Calculated properties

| compound | case | method | remark | thermochemical threshold energy at 0 K [eV] |
|---|---|---|---|---|
| the gas-phase ion-pair formation e⁻ + ZnCl(dmae) → ZnCl⁻ + dmae⁺ (rearranged) + e⁻ | dmae: 2-dimethylaminoethoxo | ωB97M-V//ωB97X-D3(BJ) | not checked against measurements | 6.92 |
| Cl⁻ production by DEA to gas-phase WSCl3 with WSCl2 as the neutral fragment | - | CCSD(T)//ωB97X-D3(BJ) | not checked against measurements; some of this molecule's thresholds have a large triples correction; a ground state's spin is unsure | 0.24 |
| reaction NbF4(g) + e⁻ → NbF3⁺(g) + F⁻(g) + e⁻ | - | PBE0-D3(BJ)//ωB97X-D3(BJ) | not checked against measurements | 10.72 |
| e + CoCl2(OH) → Cl + CoCl(OH)+ + 2e (dissociative ionization, gas phase) | - | CCSD(T)//ωB97X-D3(BJ) | not checked against measurements | 12.05 |
| reaction ReOF2(g) + e⁻ → ReF2⁻(g) + O(g) | - | CCSD(T)//ωB97X-D3(BJ) | not checked against measurements; some of this molecule's thresholds have a large triples correction | 4.78 |
| the gas-phase dissociative electron attachment e⁻ + allyl → C2H3⁻ + CH2 | parent molecule: allyl radical | B2GP-PLYP-D3(BJ)//ωB97X-D3(BJ) | not checked against measurements | 4.66 |
| the gas-phase dissociative electron attachment e⁻ + SbH2(tBu) → SbH(tBu) + H⁻ | - | r2SCAN-D4//ωB97X-D3(BJ) | not checked against measurements | 2.06 |
| reaction Ga(OSiH3)(g) + e⁻ → Ga⁺(g) + SiH3O(g) + 2e⁻ | - | r2SCAN-D4//ωB97X-D3(BJ) | not checked against measurements | 11.06 |
| gas-phase dissociative electron attachment e⁻ + ScCl2(NEtMe) → ScCl(NEtMe)⁻ (rearranged) + Cl | - | B2GP-PLYP-D3(BJ)//ωB97X-D3(BJ) | not checked against measurements | 4.52 |
| the gas-phase dissociative electron attachment e⁻ + SnMe(CF3) → Sn(CF3)⁻ + CH3 | - | CCSD(T)//ωB97X-D3(BJ) | not checked against measurements | 0.70 |
| reaction Si(SiH3)Cl2(g) + e⁻ → Si(SiH3)Cl⁺(g) + Cl⁻(g) + e⁻ | - | ωB97M-V//ωB97X-D3(BJ) | not checked against measurements | 8.02 |
| gas-phase dissociative ionization e⁻ + SnCl(OMe) → SnCl⁺ + OCH3 + 2 e⁻ | - | PBE0-D3(BJ)//ωB97X-D3(BJ) | not checked against measurements | 10.46 |
| the gas-phase dissociative ionization e⁻ + SiOCl2 → SiOCl + Cl⁺ + 2 e⁻ | - | B2GP-PLYP-D3(BJ)//ωB97X-D3(BJ) | not checked against measurements | 17.14 |
| gas-phase dissociative ionization e⁻ + B(OiPr)2 → B(OiPr)⁺ + OiPr + 2 e⁻ | - | r2SCAN-D4//ωB97X-D3(BJ) | not checked against measurements | 12.08 |
| reaction ReO2Cl3(g) + e⁻ → ReO2Cl2⁻(g) + Cl(g) | - | PBE0-D3(BJ)//ωB97X-D3(BJ) | not checked against measurements | -0.79 |
| the gas-phase dissociative ionization e⁻ + Si(NMe2)2(OH) → Si(NMe2)(OH) + NMe2⁺ + 2 e⁻ | - | r2SCAN-D4//ωB97X-D3(BJ) | not checked against measurements; a ground state's spin is unsure; the ion is taken intact, though it has a lower isomer | 10.51 |